Computed values

r2SCAN-D4//ωB97X-D3(BJ) gives the gas-phase dissociative ionization e⁻ + TeHPh → TeH⁺ + Ph + 2 e⁻ (remark: not checked against measurements) a thermodynamic energy threshold E$_{thr}$ at 0 K of 11.51 eV. detailed balance with unit sticking on optB88-vdW//rev-vdW-DF2 gives Al(CH$_3$CH(CH$_2$)CH$_3$)2Cl* on γ-TiAl(110) with Al termination (remark: the same calculation in rev-vdW-DF2 missed its lab check on binding energies; some starts fell apart, so it may be short-lived) a log10 of the thermal desorption rate constant k$_{des}$ in s⁻¹ at 200 °C of 2.7, a log10 of the thermal desorption rate constant k$_{des}$ in s⁻¹ at 300 °C of 5.5 and a log10 of the thermal desorption rate constant k$_{des}$ in s⁻¹ at 400 °C of 7.5. ωB97M-V//ωB97X-D3(BJ) predicts that the gas-phase ion-pair formation e⁻ + GeH2Cl → GeH2⁺ (as loosely held pieces) + Cl⁻ + e⁻ (remark: not checked against measurements) has a thermodynamic energy threshold E$_{thr}$ at 0 K of 8.13 eV. r²SCAN gives an O vacancy (charge +1; the missing O was bonded to 3 Ga; nearest metals Ga at 1.5 Å, Ga at 2.4 Å, Ga at 2.7 Å, Ga at 2.8 Å and Ga at 3.1 Å) in amorphous In-Ga oxide (In:Ga = 1:5) (remark: not checked against measurements; a learned potential made the glass; it may ionize in a larger cell; this form is never the stable one in HSE06) an RMS field spread σ$_B$ of the whole In, Ga and H EPR hyperfine pattern about its center of gravity of 143.0 mT, a standard deviation of the full EPR spectrum due to In, Ga and H hyperfine splittings excluding the largest-contributing nucleus of 42.3 mT and a fractional spin participation ratio in a supercell of approximately 180 atoms of 0.029. PBE0-D3(BJ) gives the gas-phase reaction Ba(OEt)2 → Ba(OH)(OEt) + C2H4 a magnitude of the imaginary vibrational frequency at the first-order saddle point of 753 cm⁻¹, a R$_{TS}$(C-H) for bond breaking of 1.692 Å, a R$_{TS}$(O-C) for bond breaking of 1.527 Å and a r‡(O···H), forming of 1.076 Å. r2SCAN+rVV10//rev-vdW-DF2 gives Ir(C2H4)(CO)3 adsorbed on Ir(111) (remark: the same calculation in rev-vdW-DF2 missed its lab check; a ligand is bound by another atom than usual; some starts fell apart, so it may be short-lived) a reaction energy to form it from solid iridium and gaseous CH$_4$, H$_2$O and H$_2$ of 5.11 eV. r2SCAN+rVV10 gives polar orthorhombic (Pca21) ZrO$_2$ with Gd on 6.25% of the cation sites and compensating vacancies on 1.56% of the O sites ((001) film, -3% biaxial strain, Zr$_{30}$Gd$_2$O$_{63}$ SQS cell, homogeneous polarization switching via the tetragonal phase) (remark: 4f levels left out) a volume per cation site at the transition state of 33.00 Å3 and a computed band gap (at the transition state) of 4.2 eV. HSE predicts that a substitutional nitrogen impurity (N_O) in amorphous In-Ga-Zn-O of composition In:Ga:Zn = 1:4:1 (at an O site with original bond lengths of 1.82 and 1.83 Å (Ga–O) and 2.02 Å (Zn–O), E$_F$ at the CBM, relative to ½N$_2$ and ½O$_2$) (remark: a learned potential made the glass; not checked against measurements, and a related check on crystals missed; one site in one model) has an E$_f$ (q = -1) of 3.80 eV.